Task: estimate the HSE06 hybrid DFT result for Nb2TaMo3W3 in Cm.
Answer: DOS near E$_F$ (about ±0.4 eV) 0.394 states/eV per atom